DFT results

r2SCAN predicts that NiFeCr4S8 (F-43m) has a g(E_F) of 0.070 per eV per atom. r2SCAN gives CaRh3Sb2 (C2/m) a g(E_F) of 0.45 per eV per atom. r2SCAN predicts that LuNiC2 (Amm2) has a g(E_F) of 0.22 per eV per atom. r2SCAN predicts that Y4C2F (Imma) has a g(E_F) of 0.40 per eV per atom. r2SCAN predicts that YGe2 (Cmmm) has a g(E_F) of 0.28 per eV per atom. r2SCAN predicts that SrAg (Pnma) has a g(E_F) of 0.52 per eV per atom. r2SCAN predicts that RhIrPt2 (Pmm2) has a g(E_F) of 1.27 per eV per atom. r2SCAN gives Th8HfS17 (C2/m) a g(E_F) of 0.26 per eV per atom.